TiGeO4 [P6_3mc] was studied in PBEsol (remark: doubtful: the cell and its end members may not have kept one structure), where its energy of mixing from TiO2 and GeO2 in the P63/mmc structure equals -55.07 meV/atom.